Calculated properties

We ran DFT (r2SCAN) on Au5Zn2Ga2 [C2/m] and found that its magnitude of e²qQ/h at the Ga site is 18.0 MHz and its highest-frequency Ga NQR line is 9.07 MHz.

When KCs₂At₃ [No. 164] is calculated with r2SCAN+rVV10, the magnitude of e²qQ/h at the K site is 0.677 MHz and the highest-frequency K NQR line is 0.338 MHz.

When BiPd₂La₂ [No. 127] is calculated with r2SCAN+rVV10, the magnitude of e²qQ/h at the Pd site is 198 MHz, the highest-frequency Pd NQR line is 59.2 MHz, the EFG Vzz (Bi) is -46.9 ×10²¹ V/m², the EFG asymmetry (Bi) is 0.00, the magnitude of e²qQ/h at the Bi site is 479 MHz and the highest-frequency Bi NQR line is 79.8 MHz.

We ran r2SCAN+U on Na3CoSc3O8 [R-3m] and found that its magnitude of e²qQ/h at the Co site is 123 MHz, its highest-frequency Co NQR line is 26.3 MHz, its EFG Vzz (Sc) is 4.74 ×10²¹ V/m², its EFG asymmetry (Sc) is 0.10, its magnitude of e²qQ/h at the Sc site is 25.2 MHz and its highest-frequency Sc NQR line is 5.39 MHz.